Computed values

DFT-r2SCAN gives trigonal yttrium hafnium beryllium silicide YHfBe2Si2 [P-3m1] a formation energy of -0.7 eV per atom.
DFT-r2SCAN gives monoclinic hafnium vanadium nitride HfV2N3 [C2/m] a formation energy of -1.5 eV per atom.
DFT-r2SCAN predicts that monoclinic Y2Te2O7 [P2/c] has a formation energy of -2.4 eV per atom.
DFT-r2SCAN gives trigonal TiSi10P12 [P3m1] a formation energy of -0.2 eV per atom.